First-principles data

cubic NaTlGeF<sub>6</sub> (F-43m, #216) by HSE06@PBE => theoretical electronic band gap 6.5 eV
tetragonal LaYGa<sub>2</sub>O<sub>6</sub> (P4/mmm, #123) by HSE06@PBE => theoretical electronic band gap 4.8 eV
α-CsSnI<sub>3</sub>, under uniaxial strain of -1.6% in the [001] direction by r²SCAN+SOC (remark: doubtful: the gap is so narrow that the bands may be crossed or inverted) => theoretical electronic band gap 0.1 eV
rock-salt SrO by DFT (PBEsol) => theoretical electronic band gap 3.2 eV; vs experiment: band gap 5.8 eV